tetragonal RbCs₂OCl in No. 127 by GGA-PBEsol => incompressibility 18 GPa
orthorhombic CoGaAl₂ in No. 63 by GGA-PBEsol => incompressibility 117 GPa
trigonal Fr₂HfF₆ in No. 164 by GGA-PBEsol => incompressibility 22 GPa
orthorhombic SrIrRh in No. 74 by HSE => incompressibility 139 GPa
CsK2P in Fm-3m by BEEF-vdW => incompressibility 14 GPa
ZrRh2Ni in P4/mmm by SevenNet-l3i5 (machine-learned potential) => incompressibility 190 GPa
Ta2NbV3C3 in P3m1 by PET-OMat-S (machine-learned potential) => incompressibility 215 GPa
monoclinic YClBr₂ in No. 12 by LDA => incompressibility 11 GPa
rhombohedral Hf₂Cr₃Pt in No. 166 by PET-OMat-S (machine-learned potential) => incompressibility 175 GPa
hexagonal FePd₅ in No. 189 by EAM (force field) => incompressibility 194 GPa
orthorhombic Ni₅Ag in No. 65 by GGA-PBEsol => incompressibility 201 GPa
SrCu3Ga in I4mm by MACE-MPA-0 (machine-learned potential) => incompressibility 53 GPa
tetragonal zircon BiVO4 in I41/amd by GGA-PBEsol => incompressibility 122 GPa; vs expt.: BiVO4 (C2/c): bulk modulus = 150 GPa
monoclinic ordered Ga₀.₂In₀.₈As in No. 8 by PET-MAD-S 1.6 (machine-learned potential) => incompressibility 56 GPa
monoclinic Ta₂Li in No. 11 by HSE => incompressibility 83 GPa
tetragonal SnPb₅SiC in No. 82 by GGA-PBEsol => incompressibility 44 GPa
ZrTi2Ag3Zn3In3 in Cmm2 by MACE-MPA-0 (machine-learned potential) => incompressibility 83 GPa
LaAu2Cu2 in I4/mmm by GGA-PBEsol => incompressibility 107 GPa
Ga5SbAs4 in I-4m2 by GGA-PBEsol => incompressibility 65 GPa
KNaZn2As2 in P-3m1 by PET-OMAD-S+D3(BJ) (machine-learned potential) => incompressibility 41 GPa
HfNb2Mo3 in P4/mmm by GGA-PBEsol => incompressibility 207 GPa
MgNi2In in P63/mmc by GGA-PBEsol => incompressibility 115 GPa
orthorhombic Sc₂HfC₂ in No. 71 by HSE => incompressibility 143 GPa
trigonal W₂TiSiC₄ in No. 156 by HSE => incompressibility 227 GPa